Calculated properties

transition-state theory on RPBE with r2SCAN+rVV10's prefactor predicts that a single Nb adatom on Mo(211) (remark: the same calculation in r2SCAN+rVV10 missed its lab check on barriers) has a rate constant k_hop(25 °C) per path, easiest direction of 12000 s⁻¹, a rate constant k_hop(100 °C) per path, easiest direction of 590000 s⁻¹, a rate constant k_hop(250 °C) per path, easiest direction of 4.8e+07 s⁻¹ and a rate constant k_hop(400 °C) per path, easiest direction of 5.4e+08 s⁻¹.

transition-state theory on r2SCAN+rVV10 with PBEsol's prefactor predicts that a single Sn adatom on Ti(0001) (remark: this method missed its lab check on barriers; only a scale, as the barrier is under 3 kT) has a rate constant k_hop(25 °C) per path, easiest direction of 1.1e+12 s⁻¹, a rate constant k_hop(100 °C) per path, easiest direction of 1.2e+12 s⁻¹, a rate constant k_hop(250 °C) per path, easiest direction of 1.4e+12 s⁻¹ and a rate constant k_hop(400 °C) per path, easiest direction of 1.5e+12 s⁻¹.

transition-state theory on r2SCAN+rVV10 with PBEsol's prefactor predicts that a lone O ad-atom on Zr(0001) (remark: this method missed its lab check on barriers; the slab's magnetism may be an artefact) has a rate constant k_hop(25 °C) per path, easiest direction of 0.063 s⁻¹, a rate constant k_hop(100 °C) per path, easiest direction of 43 s⁻¹, a rate constant k_hop(250 °C) per path, easiest direction of 75000 s⁻¹ and a rate constant k_hop(400 °C) per path, easiest direction of 4.7e+06 s⁻¹.

transition-state theory on PBEsol predicts that isolated Ni(ads) on biaxially strained Rh(111) (ε = −3%, compressive) (remark: not checked against measurements; functionals disagree on its spin) has a rate constant k_hop(25 °C) per path, easiest direction of 6.6e+09 s⁻¹, a rate constant k_hop(100 °C) per path, easiest direction of 2.2e+10 s⁻¹ and a rate constant k_hop(250 °C) per path, easiest direction of 8.4e+10 s⁻¹.

transition-state theory on HSE06//r2SCAN+rVV10 with r2SCAN+rVV10's prefactor gives one Mg atom adsorbed on Si(111) with each topmost Si atom capped by a single Cl (remark: the same calculation in r2SCAN+rVV10 missed its lab check on barriers; the adatom is metastable, as it's lower once it enters or rearranges the surface; the program warned about an electronic state) a rate constant k_hop(25 °C) per path, easiest direction of 6.9e+06 s⁻¹, a rate constant k_hop(100 °C) per path, easiest direction of 1.1e+08 s⁻¹, a rate constant k_hop(250 °C) per path, easiest direction of 2.4e+09 s⁻¹ and a rate constant k_hop(400 °C) per path, easiest direction of 1.4e+10 s⁻¹.

transition-state theory on RPBE with r2SCAN+rVV10's prefactor predicts that a single Cr adatom on Nb(110) (remark: the same calculation in r2SCAN+rVV10 missed its lab check on barriers) has a rate constant k_hop(25 °C) per path, easiest direction of 3.4e+08 s⁻¹, a rate constant k_hop(100 °C) per path, easiest direction of 1.9e+09 s⁻¹, a rate constant k_hop(250 °C) per path, easiest direction of 1.3e+10 s⁻¹ and a rate constant k_hop(400 °C) per path, easiest direction of 3.9e+10 s⁻¹.

transition-state theory on PBEsol with r2SCAN+rVV10's prefactor predicts that a lone Co adatom on the Ti-alloyed Cu(111) surface, with Ti in 25% of top-layer sites (remark: not checked against measurements; the adatom is metastable, as it's lower once it enters or rearranges the surface; functionals disagree on its spin; the added element's arrangement is assumed) has a rate constant k_hop(25 °C) per path, easiest direction of 390 s⁻¹, a rate constant k_hop(100 °C) per path, easiest direction of 35000 s⁻¹, a rate constant k_hop(250 °C) per path, easiest direction of 6e+06 s⁻¹ and a rate constant k_hop(400 °C) per path, easiest direction of 1e+08 s⁻¹.

transition-state theory on RPBE with PBEsol's prefactor predicts that a lone Si ad-atom on Ir(110) (remark: the same calculation in r2SCAN+rVV10 missed its lab check on barriers) has a rate constant k_hop(25 °C) per path, easiest direction of 3.4e+07 s⁻¹, a rate constant k_hop(100 °C) per path, easiest direction of 3.2e+08 s⁻¹, a rate constant k_hop(250 °C) per path, easiest direction of 4.2e+09 s⁻¹ and a rate constant k_hop(400 °C) per path, easiest direction of 1.7e+10 s⁻¹.

transition-state theory on RPBE gives a lone Zr ad-atom on Ni(100) (remark: the same calculation in r2SCAN+rVV10 missed its lab check on barriers; the adatom is metastable, as it's lower once it enters or rearranges the surface) a rate constant k_hop(25 °C) per path, easiest direction of 650 s⁻¹, a rate constant k_hop(100 °C) per path, easiest direction of 53000 s⁻¹, a rate constant k_hop(250 °C) per path, easiest direction of 8e+06 s⁻¹ and a rate constant k_hop(400 °C) per path, easiest direction of 1.3e+08 s⁻¹.

transition-state theory on r2SCAN+rVV10 with PBEsol's prefactor predicts that a single Y adatom on Ru(10-10) (remark: this method missed its lab check on barriers; the slab's magnetism may be an artefact; only a scale, as the barrier is under 3 kT) has a rate constant k_hop(25 °C) per path, easiest direction of 5.2e+10 s⁻¹, a rate constant k_hop(100 °C) per path, easiest direction of 9.3e+10 s⁻¹, a rate constant k_hop(250 °C) per path, easiest direction of 1.8e+11 s⁻¹ and a rate constant k_hop(400 °C) per path, easiest direction of 2.6e+11 s⁻¹.

transition-state theory on RPBE with r2SCAN+rVV10's prefactor gives one Ti atom adsorbed on the W(110) slab with an applied equibiaxial tensile strain of 3% (remark: not checked against measurements) a rate constant k_hop(25 °C) per path, easiest direction of 13000 s⁻¹, a rate constant k_hop(100 °C) per path, easiest direction of 610000 s⁻¹, a rate constant k_hop(250 °C) per path, easiest direction of 5e+07 s⁻¹ and a rate constant k_hop(400 °C) per path, easiest direction of 5.8e+08 s⁻¹.

transition-state theory on r2SCAN+rVV10 gives one Ir atom adsorbed on the Ag(111) slab with an applied equibiaxial tensile strain of 3% (remark: not checked against measurements; functionals disagree on its spin; only a scale, as the barrier is under 3 kT) a rate constant k_hop(25 °C) per path, easiest direction of 5.4e+11 s⁻¹, a rate constant k_hop(100 °C) per path, easiest direction of 6.8e+11 s⁻¹, a rate constant k_hop(250 °C) per path, easiest direction of 8.9e+11 s⁻¹ and a rate constant k_hop(400 °C) per path, easiest direction of 1e+12 s⁻¹.

transition-state theory on PBEsol with r2SCAN+rVV10's prefactor predicts that one Cu atom adsorbed on the Au(111) slab with an applied equibiaxial tensile strain of 1.5% (remark: not checked against measurements; only a scale, as the barrier is under 3 kT) has a rate constant k_hop(250 °C) per path, easiest direction of 1.6e+11 s⁻¹ and a rate constant k_hop(400 °C) per path, easiest direction of 3e+11 s⁻¹.

transition-state theory on RPBE with PBEsol's prefactor predicts that a lone Sn ad-atom on Pd(111) (remark: the same calculation in r2SCAN+rVV10 missed its lab check on barriers; the slab's magnetism may be an artefact) has a rate constant k_hop(25 °C) per path, easiest direction of 1.5e+10 s⁻¹ and a rate constant k_hop(100 °C) per path, easiest direction of 3.9e+10 s⁻¹.

transition-state theory on RPBE with r2SCAN+rVV10's prefactor gives a single Ge atom adsorbed on clean TaC(100) (remark: the same calculation in r2SCAN+rVV10 missed its lab check on barriers) a rate constant k_hop(25 °C) per path, easiest direction of 6000 s⁻¹, a rate constant k_hop(100 °C) per path, easiest direction of 290000 s⁻¹, a rate constant k_hop(250 °C) per path, easiest direction of 2.4e+07 s⁻¹ and a rate constant k_hop(400 °C) per path, easiest direction of 2.7e+08 s⁻¹.

transition-state theory on PBEsol with r2SCAN+rVV10's prefactor predicts that a single Ag adatom on Al(110) (remark: the same calculation in r2SCAN+rVV10 missed its lab check on barriers) has a rate constant k_hop(25 °C) per path, easiest direction of 9000 s⁻¹, a rate constant k_hop(100 °C) per path, easiest direction of 440000 s⁻¹, a rate constant k_hop(250 °C) per path, easiest direction of 3.8e+07 s⁻¹ and a rate constant k_hop(400 °C) per path, easiest direction of 4.5e+08 s⁻¹.

transition-state theory on RPBE with r2SCAN+rVV10's prefactor predicts that a lone S ad-atom on Os(0001) (remark: the same calculation in r2SCAN+rVV10 missed its lab check on barriers) has a rate constant k_hop(25 °C) per path, easiest direction of 1500 s⁻¹, a rate constant k_hop(100 °C) per path, easiest direction of 130000 s⁻¹, a rate constant k_hop(250 °C) per path, easiest direction of 2.1e+07 s⁻¹ and a rate constant k_hop(400 °C) per path, easiest direction of 3.6e+08 s⁻¹.

transition-state theory on PBEsol with r2SCAN+rVV10's prefactor predicts that Au single adatom on hydroxylated α-Al2O3 (0001), bridging OH density 15.3 nm⁻² (remark: the same calculation in r2SCAN+rVV10 missed its lab check on barriers) has a rate constant k_hop(25 °C) per path, easiest direction of 160000 s⁻¹, a rate constant k_hop(100 °C) per path, easiest direction of 4.2e+06 s⁻¹, a rate constant k_hop(250 °C) per path, easiest direction of 1.8e+08 s⁻¹ and a rate constant k_hop(400 °C) per path, easiest direction of 1.4e+09 s⁻¹.

transition-state theory on PBEsol predicts that a single Mg atom adsorbed on clean GaN(10-10) (remark: the same calculation in r2SCAN+rVV10 missed its lab check on barriers; the adatom is metastable, as it's lower once it enters or rearranges the surface; the prefactor is assumed, and may be tenfold off) has a rate constant k_hop(25 °C) per path, easiest direction of 6.9e+08 s⁻¹, a rate constant k_hop(100 °C) per path, easiest direction of 5.4e+09 s⁻¹, a rate constant k_hop(250 °C) per path, easiest direction of 6.1e+10 s⁻¹ and a rate constant k_hop(400 °C) per path, easiest direction of 2.5e+11 s⁻¹.

transition-state theory on RPBE with r2SCAN+rVV10's prefactor predicts that one Mn atom adsorbed on the Ta(110) slab with an applied equibiaxial tensile strain of 1.5% (remark: not checked against measurements) has a rate constant k_hop(25 °C) per path, easiest direction of 2.2e+06 s⁻¹, a rate constant k_hop(100 °C) per path, easiest direction of 3.7e+07 s⁻¹, a rate constant k_hop(250 °C) per path, easiest direction of 9.2e+08 s⁻¹ and a rate constant k_hop(400 °C) per path, easiest direction of 5.5e+09 s⁻¹.

transition-state theory on HSE06//r2SCAN+rVV10 with r2SCAN+rVV10's prefactor gives a single V atom adsorbed on clean MgO(100) (remark: the same calculation in r2SCAN+rVV10 missed its lab check on barriers; functionals disagree on its spin) a rate constant k_hop(25 °C) per path, easiest direction of 38000 s⁻¹, a rate constant k_hop(100 °C) per path, easiest direction of 1.3e+06 s⁻¹, a rate constant k_hop(250 °C) per path, easiest direction of 7.1e+07 s⁻¹ and a rate constant k_hop(400 °C) per path, easiest direction of 6.6e+08 s⁻¹.

transition-state theory on PBEsol with r2SCAN+rVV10's prefactor gives a lone Mn ad-atom on Zn(0001) (remark: the same calculation in r2SCAN+rVV10 missed its lab check on barriers; functionals disagree on its spin; only a scale, as the barrier is under 3 kT) a rate constant k_hop(25 °C) per path, easiest direction of 1.1e+11 s⁻¹, a rate constant k_hop(100 °C) per path, easiest direction of 1.9e+11 s⁻¹, a rate constant k_hop(250 °C) per path, easiest direction of 3.5e+11 s⁻¹ and a rate constant k_hop(400 °C) per path, easiest direction of 4.9e+11 s⁻¹.

transition-state theory on PBEsol with r2SCAN+rVV10's prefactor gives a single O adatom on monolayer MoTe2 (remark: the same calculation in r2SCAN+rVV10 missed its lab check on barriers) a rate constant k_hop(25 °C) per path, easiest direction of 0.16 s⁻¹, a rate constant k_hop(100 °C) per path, easiest direction of 75 s⁻¹, a rate constant k_hop(250 °C) per path, easiest direction of 86000 s⁻¹ and a rate constant k_hop(400 °C) per path, easiest direction of 4.3e+06 s⁻¹.

transition-state theory on RPBE with PBEsol's prefactor gives a single Si adatom on Hf(0001) (remark: the same calculation in r2SCAN+rVV10 missed its lab check on barriers; the slab's magnetism may be an artefact) a rate constant k_hop(25 °C) per path, easiest direction of 2.2e+08 s⁻¹, a rate constant k_hop(100 °C) per path, easiest direction of 1.6e+09 s⁻¹, a rate constant k_hop(250 °C) per path, easiest direction of 1.6e+10 s⁻¹ and a rate constant k_hop(400 °C) per path, easiest direction of 5.7e+10 s⁻¹.